{"compound": "Au1 Rh1 Sn2", "space_group": "P3̄m1", "method": "PET-OMat-S (machine-learned potential)", "C44 [GPa]": 40.37, "Poisson's ratio (Voigt–Reuss–Hill average)": 0.330, "polycrystalline longitudinal sound velocity [km/s]": 3.617, "polycrystalline transverse sound velocity [km/s]": 1.821, "Debye temperature derived from elastic moduli [K]": 219.1}
{"compound": "Cd2 Mn2 Se1 Te3", "space_group": "P3m1", "method": "SevenNet-l3i5 (machine-learned potential)", "C44 [GPa]": 6.90, "Poisson's ratio (Voigt–Reuss–Hill average)": 0.400, "polycrystalline longitudinal sound velocity [km/s]": 3.094, "polycrystalline transverse sound velocity [km/s]": 1.263, "Debye temperature derived from elastic moduli [K]": 144.8}